Computed values

Compound	Symmetry	Case	Theory	Remark	Electron affinity [eV]	lab value
NaPrTe2	Fd-3m	(210) surface, ending in NaPrTe2 over NaPrTe2, from the bulk band edges	DFT-HSE06	4f levels left out	3.57	-
CsCuBr3 (cesium copper tribromide)	C222_1	(110) slab, terminated by Cs over Br, from the bulk band edges	DFT-HSE06	-	4.42	-
(11-20) LuCuO2 surface	P6_3/mmc	terminated by LuCuO2 over LuCuO2, from the bulk band edges	DFT-HSE06	-	1.03	-
(110) La4As2O3S6 surface	Iba2	terminated by S over As, S and La, from the bulk band edges	DFT-HSE06	-	4.05	-
(110) zincblende beryllium telluride surface	-	terminated by BeTe over BeTe, from the bulk band edges	DFT-r2SCAN	-	3.06	-
(101) AgCuInGaTe4 surface	I-4	terminated by Cu over Te, from the bulk band edges	DFT-HSE06	-	4.17	-
(010) baddeleyite titanium dioxide surface	-	terminated by a half layer of O over O, from the bulk band edges	DFT-r2SCAN	-	5.36	TiO2 (rutile, P42/mnm): electron affinity = 4 eV
NdCuW2O8	P-1	(-111) surface, ending in O over O and O, from the bulk band edges	DFT-r2SCAN	4f levels left out	3.88	-
(001) orthorhombic BaZn2As2 surface	-	terminated by Ba over As, from the bulk band edges	DFT-HSE06	-	2.38	-
Pr3SbO7	Cmcm	(201) surface, ending in O (out of PrO2) over O (out of PrO2), PrSbO (out of PrSbO2) and PrO2, from the bulk band edges	DFT-r2SCAN	4f levels left out	3.26	-
(110) ordered Mg0.25Hg0.25Cd0.5S surface	I-42m	terminated by MgHgS2 over Cd2S2, from the bulk band edges	r2SCAN+rVV10	-	4.70	-
(11-20) SrLaPS surface	R3m	terminated by SrLaPS over SrLaPS, from the bulk band edges	r2SCAN+rVV10	-	2.95	-
YCuS2	Pnma	(101) surface, ending in S over Cu, from the bulk band edges	DFT-r2SCAN	-	3.63	-
(010) La3WO7 surface	P2_1/m	terminated by La2O3 over 2 O, from the bulk band edges	r2SCAN+U	-	0.77	-
SrRh2F11	I4/mcm	(110) surface, ending in RhF4 over F, from the bulk band edges	DFT-HSE06	-	6.01	-
(010) gamma-cobalt metavanadate surface	-	terminated by O (out of 3 O) over 2 O (out of 3 O) and V, from the bulk band edges	r2SCAN+U	-	5.59	-
(110) ordered CuAlSe0.5S1.5 surface	C2	terminated by Cu over S and Cu, from the bulk band edges	DFT-r2SCAN	-	3.32	-
Ag2GeTe2S	Cmc21	(110) surface, ending in GeTeS over Ag, from the bulk band edges	DFT-HSE06	-	4.79	-
(010) ZrTi2O6 surface	Cm	terminated by ZrTi2O6 over ZrTi2O6, from the bulk band edges	DFT-r2SCAN	-	3.65	-
BaZn(CN2)2	Pbca	(100) surface, ending in Zn over N, from the bulk band edges	DFT-r2SCAN	-	1.09	-
(010) Sm(NH2SO3)3·H2O surface	P-1	terminated by H over N, from the bulk band edges	DFT-HSE06	4f levels left out	1.01	-
Ce2O2Te (cerium oxytelluride)	I4/mmm	(103) slab, terminated by O over Ce, from the bulk band edges	DFT-r2SCAN	-	2.58	-
Co2GeO4	R-3m	(11-20) surface, ending in half a plane of CoO2 over CoGeO2, from the bulk band edges	r2SCAN+U	-	3.92	-
La2N2Se	C2/c	(001) surface, ending in N over La, from the bulk band edges	DFT-HSE06	-	2.83	-
(010) Cu2SiS3 surface	Cmc2_1	terminated by Cu2SiS3 over Cu2SiS3, from the bulk band edges	DFT-HSE06	-	3.53	-
(100) SrTeO3·H2O surface	P2_1/c	terminated by H over O, from the bulk band edges	DFT-HSE06	-	1.88	-
(110) ordered Hg0.5Zn0.5Se surface	Pna2_1	terminated by Se over Zn, from the bulk band edges	r2SCAN+rVV10	-	5.15	-
(0001) BaZn3(BO3)2F2 surface	P-3	terminated by Zn over BO3, from the bulk band edges	DFT-r2SCAN	-	1.84	-
(010) CaCoTe2O8 surface	Cmmm	terminated by 2 O over CaCoTe2O4, from the bulk band edges	r2SCAN+U	-	5.65	-
(121) ordered Ba0.8Sr0.2F2 surface	I4/m	terminated by F over 4 F, from the bulk band edges	DFT-HSE06	-	0.18	-
(101) CuMgZnF6 surface	P4_2nm	terminated by F over Zn, F and F, from the bulk band edges	DFT-HSE06	-	4.26	-
Rb2KFeF6	Fm-3m	(100) surface, ending in F over 2 Rb, from the bulk band edges	r2SCAN+U	-	2.71	-